[r2SCAN] Fe-Ir-Cu compound FeIr2Cu [No. 12], 193Ir Mössbauer parameters: Ir Mössbauer isomer shift with respect to iridium metal = 0.43 mm/s
[r2SCAN] strontium cobalt iridium oxide (Sr3Co2IrO9) [No. 5], 193Ir Mössbauer parameters: Ir Mössbauer isomer shift with respect to iridium metal = 0.73 mm/s
[r2SCAN] Sr-Ir-Pt-Al compound Sr2IrPtAl4 [No. 38], 193Ir Mössbauer parameters: Ir Mössbauer isomer shift with respect to iridium metal = 1.14 mm/s
[r2SCAN] Ni4IrPt3 [C2/m], 193Ir Mössbauer spectrum: Ir Mössbauer isomer shift with respect to iridium metal = 0.17 mm/s
[r2SCAN] Mg-Ir-Pd-In compound Mg3IrPd2In3 [No. 189], 193Ir Mössbauer parameters: Ir Mössbauer isomer shift with respect to iridium metal = -0.53 mm/s
[r2SCAN+rVV10] niobium iridium telluride (Nb2IrTe6) [No. 12], 193Ir Mössbauer parameters: Ir Mössbauer isomer shift with respect to iridium metal = -0.52 mm/s
[r2SCAN] NaIr(SO4)2 [No. 12], 193Ir Mössbauer parameters: Ir Mössbauer isomer shift with respect to iridium metal = -2.84 mm/s
[r2SCAN] La-Ru-Ir-Ga compound LaRuIr2Ga4 [No. 166], 193Ir Mössbauer parameters: Ir Mössbauer isomer shift with respect to iridium metal = -0.37 mm/s
[r2SCAN] Sc-Ir-Al compound ScIrAl [No. 62], 193Ir Mössbauer parameters: Ir Mössbauer isomer shift with respect to iridium metal = 1.13 mm/s
[r2SCAN+rVV10] indium iridium chloride (InIrCl6) [No. 5], 193Ir Mössbauer parameters: Ir Mössbauer isomer shift with respect to iridium metal = -1.87 mm/s
[r2SCAN] Y-Ir-Pt-Ga compound Y2IrPtGa4 [No. 38], 193Ir Mössbauer parameters: Ir Mössbauer isomer shift with respect to iridium metal = 0.30 mm/s
[r2SCAN] Ca-Zr-Ta-Ir compound CaZrTaIr2 [No. 119], 193Ir Mössbauer parameters: Ir Mössbauer isomer shift with respect to iridium metal = 2.81 mm/s
[r2SCAN] Mg-Ir-Ga compound Mg2Ir2Ga [No. 71], 193Ir Mössbauer parameters: Ir Mössbauer isomer shift with respect to iridium metal = 0.92 mm/s
[r2SCAN+rVV10] La8Ir3AsTe4 [No. 166], 193Ir Mössbauer parameters: Ir Mössbauer isomer shift with respect to iridium metal = 3.58 mm/s
[r2SCAN] La-Ir-Sn compound La2IrSn8 [No. 123], 193Ir Mössbauer parameters: Ir Mössbauer isomer shift with respect to iridium metal = -0.98 mm/s
[r2SCAN] potassium iridium oxide (K5IrO6) [No. 12], 193Ir Mössbauer parameters: Ir Mössbauer isomer shift with respect to iridium metal = 1.45 mm/s
[r2SCAN] magnesium iridium germanide (Mg2Ir2Ge3) [No. 12], 193Ir Mössbauer parameters: Ir Mössbauer isomer shift with respect to iridium metal = 0.13 mm/s
[r2SCAN] K2Cu2IrO6 [R-3m], 193Ir Mössbauer spectrum: Ir Mössbauer isomer shift with respect to iridium metal = 0.85 mm/s
[r2SCAN] Y-Ir-Pd-Al compound Y3IrPd2Al3 [No. 189], 193Ir Mössbauer parameters: Ir Mössbauer isomer shift with respect to iridium metal = 1.20 mm/s
[r2SCAN] CoGa2IrO8 [Cmmm], 193Ir Mössbauer spectrum: Ir Mössbauer isomer shift with respect to iridium metal = 0.75 mm/s
[r2SCAN] La4IrSb [P21/m], 193Ir Mössbauer spectrum: Ir Mössbauer isomer shift with respect to iridium metal = 3.00 mm/s
[r2SCAN] Sr-Nb-Ir compound SrNbIr [No. 129], 193Ir Mössbauer parameters: Ir Mössbauer isomer shift with respect to iridium metal = 2.72 mm/s
[r2SCAN] Zr-Mn-Ir compound Zr4Mn3Ir [No. 10], 193Ir Mössbauer parameters: Ir Mössbauer isomer shift with respect to iridium metal = 1.77 mm/s
[r2SCAN+rVV10] sodium cadmium iridium chloride (NaCdIrCl6) [No. 163], 193Ir Mössbauer parameters: Ir Mössbauer isomer shift with respect to iridium metal = -1.98 mm/s